Calculated properties

According to r²SCAN, Rb(ClO4)Ne (#63) has an E_f of -0.60 eV atom⁻¹. According to optB88-vdW, Li2TcI6 (#12) has an E_f of -0.58 eV atom⁻¹. According to r²SCAN, NaTbO2 (#141) has an E_f of -3.06 eV atom⁻¹. At the r2SCAN+U level, Ba2CoO4 (C2/m) shows an E_f of -2.23 eV atom⁻¹.